Calculated properties

1. Bi2O6ZnZr [Pc]: r2SCAN+rVV10 formation energy -2.09 eV per atom
2. B4Fe2Nb [Immm]: r²SCAN formation energy -0.45 eV per atom
3. F6PtSTi [C2221]: r2SCAN+U+rVV10 formation energy -2.55 eV per atom
4. Nb5O23Tc3 [R3]: r²SCAN formation energy -2.23 eV per atom
5. Ni3Mo2N4 [P-31m]: r²SCAN formation energy -0.16 eV per atom
6. CaF6LiNd [P3]: r²SCAN formation energy -4.07 eV per atom
7. BiAuOF2 [P21/m], no spin: r2SCAN+rVV10 formation energy -1.53 eV per atom
8. O2Zn3 [R-3m]: r²SCAN formation energy -1.14 eV per atom
9. MoO6YZn2 [P21/c]: r²SCAN formation energy -2.25 eV per atom
10. Cu7P [Fm-3m], spin polarisation off: r2SCAN+rVV10 formation energy 0.02 eV per atom
11. NiRuW [Cmcm]: r²SCAN formation energy 0.07 eV per atom
12. Cu3O3Sc [P2/c], spin polarisation off: r²SCAN formation energy -1.64 eV per atom
13. CoK2O6Se2 [C2/m]: r2SCAN+U formation energy -1.34 eV per atom
14. lithium zinc phosphide [F-43m]: LAK formation energy -0.67 eV per atom
15. As2Au2Ni [P-1]: r2SCAN+rVV10 formation energy -0.15 eV per atom
16. AuO6Sb2 [C2/m]: r2SCAN+rVV10 formation energy -1.13 eV per atom
17. Gd2MoO5 [C2/m]: r²SCAN formation energy -3.16 eV per atom
18. Mo4Te3 [C2/m]: r2SCAN+rVV10 formation energy 0.01 eV per atom
19. AlPdScTe5 [P-3m1]: r2SCAN+rVV10 formation energy -0.70 eV per atom
20. CuLu3O5 [P-6m2]: r²SCAN formation energy -3.21 eV per atom
21. Sr2ZnO2(SeO4) [Pnma]: r²SCAN formation energy -1.85 eV per atom
22. BaCa2O3 [P-3m1]: r²SCAN formation energy -2.98 eV per atom
23. RhV [Pm-3m]: r²SCAN formation energy -0.30 eV per atom
24. La3O6Y [C2/m]: r²SCAN formation energy -3.71 eV per atom